Ti4Zn3In [P4/mmm] by r2SCAN → fractional change in magnetic moment per fractional change in volume 0.53, B 111 GPa
K2BaSnSb2 [Pmc21] by r2SCAN+rVV10 → average Bader charge of K 0.74 e, average Bader charge of Ba 1.26 e, average Bader charge of Sn -0.11 e, average Bader charge of Sb -1.32 e
CaPdO3 [P6322] by r2SCAN → E_form -1.6 eV atom⁻¹
Hg2In2ClF [Pmc21] by r2SCAN+rVV10 → CIELAB lightness 75, a* (CIELAB colour) 1, b* coordinate in CIELAB colour space -1, colour coordinate C* (CIELAB) 1